Computed values

[mBEEF] Sc-Rh-Pt-Sn compound ScRhPtSn (space group I-4m2), (1 0 0) slab, 8.4 Å thick film (remark: doubtful: it includes the strain energy of another functional's geometry): E_surf = 1.4 J/m²
[r2SCAN+rVV10] vanadium gold sulfide V2AuS4 (space group Imm2), (1 0 0) slab, 7.8 Å thick film: E_surf = 1.2 J/m²
[hybrid DFT (HSE06)] (0 0 1) body-centered cubic Ta surface, 11.5 Å thick film (remark: doubtful: it includes the strain energy of another functional's geometry): E_surf = 2.6 J/m² [experiment: Ta (Im-3m): mean surface energy 2.5 J/m² (solid at melting point)]
[hybrid DFT (HSE06)] Ta2Rh3 (space group Fdd2), (010) surface, 6.6 Å film (remark: doubtful: it includes the strain energy of another functional's geometry): E_surf = 2.9 J/m²
[DFT (r2SCAN)] BaHfAs2 (space group P63/mmc), (11-20) surface, 8.0 Å film: E_surf = 0.8 J/m²
[hybrid DFT (HSE06)] (11-20) ordered ZnS0.25Se0.5Te0.25 surface (space group R3m), 6.0 Å thick film: E_surf = 0.3 J/m²
[HISS] Fe-Pt-Pd compound Fe3Pt2Pd (space group P4/mmm), (1 1 0) slab, 7.6 Å thick film (remark: doubtful: it includes the strain energy of another functional's geometry): E_surf = 1.7 J/m²
[SevenNet-0 (machine-learned potential)] tantalum niobium vanadium nitride Ta2NbVN4 (space group P-6m2), (11-20) slab, 7.2 Å thick film: E_surf = 1.9 J/m²
[hybrid DFT (HSE06)] (1 0 0) CuSr2O2ClI surface (space group I4mm), 5.9 Å thick film (remark: doubtful: it includes the strain energy of another functional's geometry): E_surf = 0.8 J/m²
[hybrid DFT (HSE06)] calcium rhodium gallium germanide Ca3RhGa3Ge2 (space group P-62m), (10-10) slab, 17.8 Å thick film (remark: doubtful: it includes the strain energy of another functional's geometry): E_surf = 1.0 J/m²
[hybrid DFT (HSE06)] (0 1 0) alpha-WP2 surface, 9.4 Å thick film (remark: doubtful: it includes the strain energy of another functional's geometry): E_surf = 2.0 J/m²
[r2SCAN+SOC] (11-20) LaKSSe surface (space group R3m), 6.5 Å thick film (remark: doubtful: it includes the strain energy of another functional's geometry): E_surf = 0.7 J/m²